Calculated properties

Formula; Case; Method; Remark; Result
porous OSG (SiCOH) network of composition Si27C18O45H54 with three Si atoms for every two methyl groups; reaction Si-CH3 + H2S → Si-SH + CH4 of one molecule with one Si-CH3 bond, at one 1.84 Å bond picked as typical, with the attacked Si bonded to O at 1.62, O at 1.62, O at 1.64 and C at 1.84 Å, and the leaving C to H at 1.09, H at 1.09, H at 1.10 and Si at 1.84 Å at angles of 111°, 111° and 111° to the bond, at the transition state; r2SCAN+rVV10; the glass is a bond-switching model; "imaginary frequency ν‡ with the rest of the glass network frozen 802 1/cm; distance between the attacked Si and the leaving C 2.15 Å; d(Si–S) between the attacked atom and the S from the molecule 2.57 Å; distance between the attacking molecule's sulfur and the transferring hydrogen 1.81 Å; C···H distance (leaving atom to transferred atom) 1.30 Å"
amorphous GeSe2 network; reaction Ge-Se + NH3 → Ge-NH2 + H-Se of one molecule with one Ge-Se bond, at one 2.35 Å bond picked as typical, with the attacked Ge bonded to 4 Se, and the leaving Se to 2 Ge at an angle of 107° to the bond, at the transition state; r2SCAN+rVV10; "a learned potential made the glass; the highest of 2 saddles"; "imaginary frequency ν‡ with the rest of the glass network frozen 383 1/cm; distance between the attacked Ge and the leaving Se 3.54 Å; d(Ge–N) between the attacked atom and the N from the molecule 1.89 Å; distance between the attacking molecule's nitrogen and the transferring hydrogen 1.54 Å; Se···H distance (leaving atom to transferred atom) 1.58 Å"
amorphous SiBCN with 8% H (modelled as Si28B24N54C8H10); reaction Si-N + CH3OH → Si-OCH3 + H-N of one molecule with one Si-N bond, at one 1.75 Å bond picked as typical, with the attacked Si bonded to 4 N, and the leaving N to 3 Si at angles of 99° and 125° to the bond, at the transition state; r2SCAN+rVV10; "the glass is a bond-switching model; other bonds change too; the attacked bond doesn't fully break"; "imaginary frequency ν‡ with the rest of the glass network frozen 498 1/cm; distance between the attacked Si and the leaving N 1.82 Å; d(Si–O) between the attacked atom and the O from the molecule 2.66 Å; distance between the attacking molecule's oxygen and the transferring hydrogen 1.42 Å; N···H distance (leaving atom to transferred atom) 1.15 Å"
hydrogenated amorphous silicon carbide (a-SiC:H, 42 at.% H, Si40C44H60 cell); reaction Si-H + HBr → Si-Br + H2 of one molecule with one Si-H bond, at one 1.49 Å bond picked as typical, with the attacked Si bonded to 2 H and 2 C, and the leaving H to 1 Si, at the transition state; r2SCAN+rVV10; the glass is a bond-switching model; "imaginary frequency ν‡ with the rest of the glass network frozen 305 1/cm; distance between the attacked Si and the leaving H 2.09 Å; d(Si–Br) between the attacked atom and the Br from the molecule 3.02 Å; distance between the attacking molecule's bromine and the transferring hydrogen 2.28 Å; internuclear distance r between the leaving and transferred H atoms 0.79 Å"
amorphous WO3; reaction W-O + HF → W-F + H-O of one molecule with one W-O bond, at one 1.94 Å bond picked as typical, with the attacked W bonded to 6 O, and the leaving O to 2 W at an angle of 121° to the bond, at the transition state; r2SCAN+rVV10; "a learned potential made the glass; its cells are open ones, with large voids; the attacked bond doesn't fully break"; "imaginary frequency ν‡ with the rest of the glass network frozen 470 1/cm; distance between the attacked W and the leaving O 2.13 Å; d(W–F) between the attacked atom and the F from the molecule 2.14 Å; distance between the attacking molecule's fluorine and the transferring hydrogen 1.20 Å; O···H distance (leaving atom to transferred atom) 1.16 Å"
BPSG (Si28B6P4O75 model, Si:B:P = 14:3:2); reaction P=O + H2 → P(H)-OH of one molecule with one P=O bond, at one 1.45 Å bond picked for a low product, with the attacked P bonded to 4 O, and the double bond's O to 1 P, at the transition state; r2SCAN+rVV10; "the glass is a bond-switching model; other bonds change too"; "imaginary frequency ν‡ with the rest of the glass network frozen 1506 1/cm; interatomic distance of the attacked P from the double-bond O 1.53 Å; P···H separation of the attacked centre and the guest molecule's attacking atom 1.69 Å; H···H distance (attacking atom of the molecule to transferred atom) 1.02 Å; double-bond-O to transferred-H distance 1.30 Å"
amorphous GeSe network; reaction Ge-Se + HF → Ge-F + H-Se of one molecule with one Ge-Se bond, at one 2.55 Å bond picked for a low transition state, with the attacked Ge bonded to 2 Se, and the leaving Se to 2 Ge at an angle of 107° to the bond, at the transition state; r2SCAN+rVV10; "a learned potential made the glass; the attacked bond doesn't fully break"; "imaginary frequency ν‡ with the rest of the glass network frozen 378 1/cm; distance between the attacked Ge and the leaving Se 2.70 Å; d(Ge–F) between the attacked atom and the F from the molecule 2.23 Å; distance between the attacking molecule's fluorine and the transferring hydrogen 1.25 Å; Se···H distance (leaving atom to transferred atom) 1.66 Å"
amorphous La2Si2O7 network; reaction Si-O + CH3OH → Si-OCH3 + H-O of one molecule with one Si-O bond, at one 1.63 Å bond picked for a low transition state and for a low product, with the attacked Si bonded to 4 O, and the leaving O to 1 Si and 2 La at angles of 100° and 130° to the bond, at the transition state; r2SCAN+rVV10; "a learned potential made the glass; other bonds change too; the highest of 2 saddles"; "imaginary frequency ν‡ with the rest of the glass network frozen 347 1/cm; distance between the attacked Si and the leaving O 1.68 Å; d(Si–O) between the attacked atom and the O from the molecule 2.66 Å; distance between the attacking molecule's oxygen and the transferring hydrogen 1.14 Å; O···H distance (leaving atom to transferred atom) 1.31 Å"
amorphous ZrO2 network; reaction Zr-O + HBr → Zr-Br + H-O of one molecule with one Zr-O bond, at one 1.96 Å bond picked for a low transition state, with the attacked Zr bonded to 6 O, and the leaving O to 2 Zr at an angle of 146° to the bond, at the transition state; r2SCAN+rVV10; "a learned potential made the glass; other bonds change too"; "imaginary frequency ν‡ with the rest of the glass network frozen 403 1/cm; distance between the attacked Zr and the leaving O 2.13 Å; d(Zr–Br) between the attacked atom and the Br from the molecule 2.96 Å; distance between the attacking molecule's bromine and the transferring hydrogen 1.48 Å; O···H distance (leaving atom to transferred atom) 1.64 Å"
amorphous silicon oxycarbide with 9% C and no H (modelled as Si42C10O64); reaction Si-O + CH3OH → Si-OCH3 + H-O of one molecule with one Si-O bond, at one 1.67 Å bond picked for a low transition state, with the attacked Si bonded to 4 O, and the leaving O to 2 Si at an angle of 158° to the bond, at the transition state; r2SCAN+rVV10; the glass is a bond-switching model; "imaginary frequency ν‡ with the rest of the glass network frozen 99 1/cm; distance between the attacked Si and the leaving O 2.15 Å; d(Si–O) between the attacked atom and the O from the molecule 1.77 Å; distance between the attacking molecule's oxygen and the transferring hydrogen 1.03 Å; O···H distance (leaving atom to transferred atom) 1.50 Å"